According to DFT (r2SCAN), InGa₂F₉ (P321, No. 150) (at a temperature of 300 K) has a κL along a of 3.1 W/mK, a lattice thermal conductivity κl in the b direction of 3.1 W/mK and a c-axis phonon thermal conductivity kph of 6.0 W/mK.

At the DFT (r2SCAN) level, scandium sesquiselenide (C2/m, No. 12) (at a temperature of 300 K) shows a κL along a of 4.8 W/mK, a lattice thermal conductivity κl in the b direction of 4.4 W/mK and a c-axis phonon thermal conductivity kph of 3.9 W/mK.